First-principles data

- LiAgAl2Se4 (I-4), on the lattice of LiAgGa2Se4: r2SCAN C$_{33}$ 60.80 GPa, C$_{44}$ 27.48 GPa, Poisson's ratio (Voigt–Reuss–Hill average) 0.316, polycrystalline longitudinal sound velocity 4.171 km/s, polycrystalline transverse sound velocity 2.162 km/s, Debye temperature from elastic constants 249.4 K
- NbAg8 (I4/mmm): r2SCAN C$_{33}$ 128.2 GPa, C$_{44}$ 53.79 GPa, Poisson's ratio (Voigt–Reuss–Hill average) 0.394, polycrystalline longitudinal sound velocity 3.773 km/s, polycrystalline transverse sound velocity 1.581 km/s, Debye temperature from elastic constants 205.3 K
- MgGeTeO$_{6}$ (No. 149): HSE06 C$_{33}$ 172.4 GPa, C$_{44}$ 56.36 GPa, Poisson's ratio (Voigt–Reuss–Hill average) 0.263, polycrystalline longitudinal sound velocity 6.644 km/s, polycrystalline transverse sound velocity 3.768 km/s, Debye temperature from elastic constants 564.7 K
- Cd2ZnSb2 (P3m1): PBEsol C$_{33}$ 85.94 GPa, C$_{44}$ 17.33 GPa, Poisson's ratio (Voigt–Reuss–Hill average) 0.373, polycrystalline longitudinal sound velocity 3.190 km/s, polycrystalline transverse sound velocity 1.435 km/s, Debye temperature from elastic constants 164.9 K
- Zn$_{3}$FeSc$_{4}$ (No. 123): PBEsol C$_{33}$ 118.0 GPa, C$_{44}$ 61.69 GPa, Poisson's ratio (Voigt–Reuss–Hill average) 0.285, polycrystalline longitudinal sound velocity 5.422 km/s, polycrystalline transverse sound velocity 2.972 km/s, Debye temperature from elastic constants 383.1 K
- LuOF (R-3m): r2SCAN C$_{33}$ 227.8 GPa, C$_{44}$ 91.36 GPa, Poisson's ratio (Voigt–Reuss–Hill average) 0.304, polycrystalline longitudinal sound velocity 5.228 km/s, polycrystalline transverse sound velocity 2.776 km/s, Debye temperature from elastic constants 399.2 K
- TaMoN (P4/nmm): r2SCAN C$_{33}$ 526.2 GPa, C$_{44}$ 148.7 GPa, Poisson's ratio (Voigt–Reuss–Hill average) 0.266, polycrystalline longitudinal sound velocity 6.566 km/s, polycrystalline transverse sound velocity 3.710 km/s, Debye temperature from elastic constants 531.0 K
- MnRu5Si4 (P4/mmm): PBEsol (remark: not the ground state) C$_{33}$ 456.3 GPa, C$_{44}$ 87.71 GPa, highest spin magnetic moment among all atomic sites 3.248 Bohr magnetons, Poisson's ratio (Voigt–Reuss–Hill average) 0.308, polycrystalline longitudinal sound velocity 6.835 km/s, polycrystalline transverse sound velocity 3.599 km/s
- BeMg$_{3}$N$_{2}$O (No. 123): HISS C$_{33}$ 357.8 GPa, C$_{44}$ 46.73 GPa, Poisson's ratio (Voigt–Reuss–Hill average) 0.268, polycrystalline longitudinal sound velocity 9.155 km/s, polycrystalline transverse sound velocity 5.153 km/s, Debye temperature from elastic constants 789.8 K
- SnS$_{2}$ (No. 166): LDA C$_{33}$ 32.57 GPa, C$_{44}$ 14.29 GPa, Poisson's ratio (Voigt–Reuss–Hill average) 0.240
- Tl$_{2}$BaSe$_{2}$O$_{8}$ (No. 166): HSE06 C$_{33}$ 33.51 GPa, C$_{44}$ 8.49 GPa, Poisson's ratio (Voigt–Reuss–Hill average) 0.414
- InS (No. 164): PBEsol+D3 C$_{33}$ 36.05 GPa, C$_{44}$ 17.75 GPa, Poisson's ratio (Voigt–Reuss–Hill average) 0.261